{"compound": "MgBa4", "space_group": "#12", "method": "DFT (r2SCAN)", "net moment [μB per atom]": 0.0}
{"compound": "CdMg2O3", "space_group": "#164", "method": "r2SCAN+rVV10", "net moment [μB per atom]": 0.0}
{"compound": "Cd4TeS3", "space_group": "R3m", "method": "DFT (r2SCAN)", "net moment [μB per atom]": 0.0}
{"compound": "MnFe4Ge", "space_group": "Cmmm", "method": "DFT (r2SCAN)", "remark": "the magnetic order is undecided", "net moment [μB per atom]": 0.0}
{"compound": "Pr2Ir3Ge5", "space_group": "Ibam", "method": "DFT (r2SCAN)", "remark": "4f moments left out", "net moment [μB per atom]": 0.0}
{"compound": "BaCa2In6O12", "space_group": "P-6", "method": "DFT (r2SCAN)", "net moment [μB per atom]": 0.0}
{"compound": "CdSc2N", "space_group": "#63", "method": "DFT (r2SCAN)", "net moment [μB per atom]": 0.0}
{"compound": "NbK2F6", "space_group": "#164", "method": "r2SCAN+rVV10", "net moment [μB per atom]": 0.0}
{"compound": "Sn16PbCd7Be8P32", "space_group": "#81", "method": "r2SCANh", "net moment [μB per atom]": 0.0}
{"compound": "Ga4GeSb2Te", "space_group": "#121", "method": "HSE06+D3", "net moment [μB per atom]": 0.0}
{"compound": "BaSn3", "space_group": "P63/mmc", "method": "r2SCAN+rVV10", "net moment [μB per atom]": 0.0}
{"compound": "NiUB4", "space_group": "#139", "method": "DFT (r2SCAN)", "net moment [μB per atom]": 0.0}